First-principles data

Compound, Case, Method, Remark, Result
CH3CH* → CH3* + CH* on Al/Co-terminated CoAl(110), -, harmonic transition-state theory on optB88-vdW//rev-vdW-DF2, the same calculation in rev-vdW-DF2 missed its lab check on barriers, "log₁₀ of the forward rate constant kf (s⁻¹) at 200 °C 0.2; log₁₀ of the forward rate constant kf (s⁻¹) at 300 °C 2.4; log₁₀ of the forward rate constant kf (s⁻¹) at 400 °C 3.9; 300 °C reverse rate constant per site at unit coverages, log10(k/s⁻¹) 0.9"
amorphous Ga-Zn mixed oxide with a molar Ga-to-Zn ratio of 1:2, "O atom (neighbours Zn at 1.92 Å (which has 4 O), Zn at 1.97 Å (4 O), Zn at 1.97 Å (4 O); 2.54 Å from the defect) at interstitial H (charge 0; as H on metal; nearest metals Zn at 1.8 Å, Zn at 1.8 Å, Zn at 2.0 Å, Zn at 2.6 Å and Ga at 2.8 Å)", HSE06 on r2SCAN geometries, a learned potential made the glass; the structure isn't a minimum in HSE06; this form is never the stable one in HSE06, s-orbital spin population in the atom's PAW sphere 0.004 electrons; on-site p spin magnetisation within the PAW radius 0.161 electrons
low quartz (SiO2), "V_Si defect, in the q = -4 charge state", DFT-r2SCAN, -, "O Bader charge (one atom, 1.3 Å from the defect center) -1.61 e; O Bader charge (one atom, 1.9 Å from the defect center) -1.61 e; 2-atom average of the Si net atomic charge (Bader) at 1.9 Å from the defect center 3.22 e; O Bader charge (one atom, 2.4 Å from the defect center) -1.60 e; O Bader charge (one atom, 2.7 Å from the defect center) -1.55 e; O Bader charge (one atom, 3.0 Å from the defect center) -1.62 e"
HfO2 (polar orthorhombic Pca2₁) doped with Sr on 6.25% of the cation sublattice and charge-balanced by vacancies on 3.12% of O sites, "zero stress, one Hf30Sr2O62 special quasirandom structure (SQS)", DFT-HSE06, -, "orientationally averaged static dielectric constant, clamped cell 21.3; εaa(0) at fixed strain, a being the long axis 19.7; ε22(0), electronic plus ionic, at fixed strain 21.6; static dielectric constant along the polar c axis at fixed strain 22.7"